DFT results

BiSb3S2Te4 (Cm, no. 8) | LDA | shortest distance between two atoms 2.600 Å
IrCuAl4 (I422, no. 97) | WC | density of states within about 0.4 eV of the Fermi level 0.390 states/eV per atom